{"formula": "rhombohedral K6MgSi8", "sg": "R-3c", "xc": "r²SCAN", "volume [Å³ per atom]": 32.4}
{"formula": "K6O2(O2)", "sg": "C2/m", "xc": "r²SCAN", "density [g/cm³]": 2.40, "energy above competing phases [meV/atom]": 19, "cohesive energy [eV/atom]": 2.80}
{"formula": "tetragonal HoMo2Ru4Ge2", "sg": "P4/mmm", "xc": "GGA-PBE", "bulk modulus [GPa]": 178}
{"formula": "Na2MoO4", "sg": "Fd-3m", "xc": "r²SCAN", "bulk modulus [GPa]": 60}
{"formula": "orthorhombic UAs2", "sg": "Pnma", "xc": "r²SCAN", "largest atomic moment [μB]": 2.04, "magnetisation [T]": 0.36, "size of the spin polarisation at Fermi level [%]": 68, "lead of parallel spins over the best other order [meV per magnetic atom]": 6, "expt.": "UAs2 (P4/nmm): ordered moment = 1.6 μB (for U, 4.2 K)"}
{"formula": "CuFeF6", "sg": "R-3", "xc": "r²SCAN", "density [g/cm³]": 4.00, "energy above competing phases [meV/atom]": -19, "cohesive energy [eV/atom]": 3.89}
{"formula": "HfNbGe", "sg": "I4/mmm", "xc": "r²SCAN", "density [g/cm³]": 10.44, "cohesive energy [eV/atom]": 6.25, "states at Fermi level [per eV per atom]": 0.45}
{"formula": "tetragonal Ca2LaPb", "sg": "P4/mmm", "xc": "r²SCAN", "magnetic moment [μB per atom]": 0.11}